Task: estimate the r2SCAN+rVV10 result for antipolar orthorhombic (Pbca) HfO2 doped with 6.25 cat.% Er, charge-compensated by oxygen vacancies on 1.56% of the O sites (in-plane lattice fixed to the polar phase's (001) plane at +2% biaxial strain, most stable orientation of this phase, one Hf30Er2O63 special quasirandom structure).
Answer: mean qB(Er) 2.22 e, mean qB(Hf) 2.73 e and mean qB(O) -1.37 e